crystal & theory & remark & adsorption energy of the last O atoms [eV] & mean O adsorption energy [eV] \\
\hline
oxygen left on a one-atom-thick platinum overlayer on the (111) face of iridium by an exposure of 10 L to O2 at 450 K & BEEF-vdW (VASP) & - & -0.55 & -0.47 \\
zirconium (0001) surface with adsorbed O from an O2 exposure of 31 × 10⁻⁶ Torr·s at 400 K & the mean of r²SCAN and BEEF-vdW & a bulk oxide is more stable & -4.82 & -5.73 \\
oxygen on a monolayer of Rh on Pt(111), after 3 L of O2 at 350 K & BEEF-vdW (VASP) & - & -1.82 & -2.09 \\
rhodium (111) surface with adsorbed O from an O2 exposure of 530 × 10⁻⁶ Torr·s at 300 K & r²SCAN (VASP, hop ceiling: 0.2) & - & -1.55 & -1.85 \\
oxygen left on a one-atom-thick palladium overlayer on the (111) face of gold by an exposure of 10 L to O2 at 450 K & the mean of r²SCAN and BEEF-vdW & - & -1.25 & -1.34 \\
oxygen on a monolayer of Rh on Ru(0001), after 10 L of O2 at 450 K & BEEF-vdW (VASP, hop ceiling: 0.15) & - & -1.59 & -1.64 \\
tungsten (110) surface with adsorbed O from an O2 exposure of 300 × 10⁻⁶ Torr·s at 600 K & the mean of r²SCAN and BEEF-vdW & - & -3.38 & -3.85 \\
oxygen left on a one-atom-thick platinum overlayer on the (0001) face of ruthenium by an exposure of 30 L to O2 at 400 K & the mean of r²SCAN and BEEF-vdW & - & -0.37 & -0.31 \\
oxygen on Pt(111), after 100 L of O2 at 300 K & the mean of r²SCAN and BEEF-vdW & a saddle wasn't confirmed & -1.08 & -1.08 \\
nickel (111) surface with adsorbed O from an O2 exposure of 3 × 10⁻⁶ Torr·s at 350 K & r²SCAN (VASP) & - & -2.59 & -2.62 \\
ruthenium (0001) surface with adsorbed O from an O2 exposure of 100 × 10⁻⁶ Torr·s at 300 K & the mean of r²SCAN and BEEF-vdW & - & -1.92 & -2.33 \\
oxygen on Pd(111), after 1 L of O2 at 700 K & r²SCAN (VASP) & - & -1.59 & -1.61 \\